Simulation summary

| compound | symmetry | case | theory | remark | result |
|---|---|---|---|---|---|
| Hf₂Pd₂Cu₂InGa | P4̄m2 | neutral indium-on-gallium antisite defect, supercell of 32 atoms | DFT-HSE06 | - | mean density of states in a window of roughly ±0.4 eV centred on EF 0.276 states/eV per atom |
| SnGe15 | P-42m | In substituting for Ge (site 1 of 6), 6.67% In | DFT (LDA) | - | mean density of states in a window of roughly ±0.4 eV centred on EF 0.160 states/eV per atom |
| Zr4NiSi4 | C2/m | neutral Si vacancy (10-fold site), 27-atom cell | DFT-r2SCAN | doubtful: the average over energy may be far from the value at the Fermi level itself, and can even change the other way | mean density of states in a window of roughly ±0.4 eV centred on EF 0.506 states/eV per atom |
| TaNbC₂ | P6̄m2 | neutral native niobium interstitial, supercell of 32 atoms | DFT-HSE06 | - | mean density of states in a window of roughly ±0.4 eV centred on EF 0.328 states/eV per atom |
| CoAg4Cu3 | P3m1 | - | DFT (LDA) | - | mean density of states in a window of roughly ±0.4 eV centred on EF 0.534 states/eV per atom; near-EF spin polarization -42.98 %; largest single-site spin moment (m_max) 1.692 μ_B |
| TiRhCo₄ | F4̄3m | zirconium replacing titanium, 1-in-4 replacement | DFT-PBEsol | - | mean density of states in a window of roughly ±0.4 eV centred on EF 1.264 states/eV per atom; near-EF spin polarization -57.39 %; cell spin magnetic moment 24.56 μ_B; largest single-site spin moment (m_max) 1.546 μ_B |
| Si₈CGe₇ | Pmm2 | neutral vacant silicon site (site 2 of 6), supercell of 32 atoms | DFT-PBEsol | - | mean density of states in a window of roughly ±0.4 eV centred on EF 0.190 states/eV per atom |
| Nb₂C | P3̄m1 | gallium replacing niobium, 1-in-18 replacement | optB86b-vdW | - | mean density of states in a window of roughly ±0.4 eV centred on EF 0.477 states/eV per atom |